DFT results

aluminum telluride (space group Cc, #9)
functional: r2SCAN+rVV10 and r2SCAN
single-crystal elastic constant C44: 17.8 GPa
single-crystal elastic constant C55: 17.1 GPa
single-crystal elastic constant C66: 21.8 GPa
single-crystal elastic constant C15: 7.0 GPa
single-crystal elastic constant C25: -7.0 GPa
single-crystal elastic constant C35: -1.6 GPa

Ge1 K1 S4 Tb1 (space group P21, #4), electrons as charge carriers
functional: HSE06
(S²σ/τ)_max at T = 300 K: 8.7 ×10¹⁰ W/(m K² s)
(S²σ/τ)_max at T = 600 K: 17 ×10¹⁰ W/(m K² s)
(S²σ/τ)_max at T = 900 K: 23 ×10¹⁰ W/(m K² s)

CuPt-ordered In0.5Ga0.5P
functional: r²SCAN
percentage lattice strain Δa/a at 1% volume dilatation: 0.35
% change in c per 1% change in cell volume: 0.30

Ca2NbWN5 (space group Cmc21), at 600 K
functional: r²SCAN
frequency at 50% cumulative lattice thermal conductivity for 100 nm grains: 85 1/cm
frequency at 90% cumulative lattice thermal conductivity for 100 nm grains: 282 1/cm

Be1 Se4 Zn3 (space group P-43m, #215), holes in the valence band
functional: HSE06 with spin–orbit coupling
Seebeck coefficient S at T = 900 K and doping concentration 1e+18 cm⁻³: 680 μV/K
Seebeck coefficient S at T = 900 K and doping concentration 1e+19 cm⁻³: 482 μV/K
Seebeck coefficient S at T = 900 K and doping concentration 1e+20 cm⁻³: 289 μV/K
Seebeck coefficient S at T = 900 K and doping concentration 1e+21 cm⁻³: 132 μV/K

dysprosium cobaltite (space group Pnma, #62)
functional: r2SCAN+U
u_rms(O) along a at 298 K: 0.068 Å
square root of the b-axis mean-square displacement of O at 298 K: 0.067 Å
rms displacement of O along c at 298 K: 0.067 Å

KYHP3O10 (space group P-1), electrons
functional: HSE06 with spin–orbit coupling
Seebeck coefficient S at T = 900 K and doping concentration 1e+18 cm⁻³: -556 μV/K
Seebeck coefficient S at T = 900 K and doping concentration 1e+19 cm⁻³: -359 μV/K
Seebeck coefficient S at T = 900 K and doping concentration 1e+20 cm⁻³: -174 μV/K

magnesium iodate (space group P21, #4)
functional: r²SCAN
remark: signs depend on the cell's orientation
piezoelectric modulus d14: 2.8 pC/N
piezoelectric modulus d16: 38.6 pC/N
piezoelectric modulus d21: -0.2 pC/N
piezoelectric modulus d22: 41.2 pC/N
piezoelectric modulus d23: -3.6 pC/N
piezoelectric modulus d25: 2.0 pC/N